{"compound": "MnCdCl4", "system": "2D sheet", "method": "PBE+U", "effective mass of electrons [m0]": 0.47}
{"compound": "SnHf2SiO8", "space_group": "Pmm2, No. 25", "method": "RPBE", "effective mass of electrons [m0]": 0.94}
{"compound": "MoSeTe", "space_group": "P-3m1", "system": "sheet, 2 layers", "method": "GLLB-SC", "effective mass of electrons [m0]": 0.62}
{"compound": "HfSSe", "space_group": "C2/m, No. 12", "method": "r2SCAN+D3(BJ)", "remark": "doubtful", "effective mass of electrons [m0]": 0.50}
{"compound": "Na3KTe2O6", "space_group": "P-3, No. 147", "method": "SCAN", "effective mass of electrons [m0]": 1.48}
{"compound": "Zr2TiHfO8", "space_group": "P1, No. 1", "method": "r2SCAN", "remark": "doubtful", "effective mass of electrons [m0]": 4.38}
{"compound": "Zn4Se2STe", "space_group": "Pm", "method": "optB88-vdW", "effective mass of electrons [m0]": 0.09}
{"compound": "Sn2Hf2Te3SSe4", "space_group": "P1, No. 1", "method": "PBEsol", "effective mass of electrons [m0]": 0.60}
{"compound": "ZnGeHf2O6", "space_group": "R3, No. 146", "method": "LDA", "effective mass of electrons [m0]": 0.70}
{"compound": "Al2Ga2InSb5", "space_group": "R3m, No. 160", "method": "r2SCAN", "effective mass of electrons [m0]": 0.04}
{"compound": "Al6As2PSb3", "space_group": "Cm, No. 8", "method": "PBE", "effective mass of electrons [m0]": 0.11}
{"compound": "ZnCd3Te3Se", "space_group": "Amm2, No. 38", "method": "GLLB-SC", "effective mass of electrons [m0]": 0.09}